Q: What does ωB97X-D3(BJ) give for the product complex of the vapor-phase ligand redistribution RhF6 + SiCl4 → RhClF5 + SiCl3F (spin quartet)?
A: The Rh–F distance (bond broken in the reaction) is 3.81 angstrom, the Mayer bond order for the rhodium–fluorine bond that undergoes cleavage in the reaction is 0.00, the Si–Cl distance (bond broken in the reaction) is 3.65 angstrom, the Mayer bond order for the silicon–chlorine bond that undergoes cleavage in the reaction is 0.00, the rhodium–chlorine distance for the bond that the reaction forms is 2.39 angstrom and the rhodium-chlorine bond order from Mayer analysis for the bond that the reaction forms is 0.60.

Task: estimate the ωB97X-D3(BJ) result for an intermediate in the gas-phase ligand-exchange reaction RhH2F4 + AlH3 → RhH3F3 + AlH2F (quartet state, no reacting bonds besides the old Rh-F and the new Al-F).
Answer: Rh–F distance (bond broken in the reaction) 2.07 angstrom, Mayer bond order for the rhodium–fluorine bond that undergoes cleavage in the reaction 0.34, Al–H distance (bond broken in the reaction) 3.25 angstrom, Mayer bond order for the aluminum–hydrogen bond that undergoes cleavage in the reaction 0.04, rhodium–hydrogen distance for the bond that the reaction forms 4.99 angstrom and rhodium-hydrogen bond order from Mayer analysis for the bond that the reaction forms 0.00